First-principles data

Compound & Symmetry & System & Functional & E$_{surf}$ [J m-2] \\
\hline
tetragonal SrBe$_2$N$_2$ (strontium beryllium nitride) & No. 140 & (100) face, film thickness 11.2 Å & r2SCAN & 2.25 \\